compound & symmetry & system & theory & computed band gap [eV] & experiment \\
\hline
HfSiO₄ (hafnium(IV) silicate) & P2₁/c & (001) surface, 10.0 Å thick & HSE06@PBE & 5.06 & bulk HfSiO4 (amorphous): band gap 6.0 eV \\